Within r²SCAN+rVV10, C₁₁H₂₀N₂O (space group P2₁) is found to have a mean net atomic charge of C from Bader analysis of 0.31 e, a mean net atomic charge of H from Bader analysis of 0.01 e, a mean net atomic charge of O from Bader analysis of -1.25 e and a mean net atomic charge of N from Bader analysis of -1.21 e.

Within r2SCAN meta-GGA, Sr3InAlSi2 (space group Imm2) is found to have an interband ε2 at 3 eV of 13 and an interband ε2 at 5 eV of 5.3.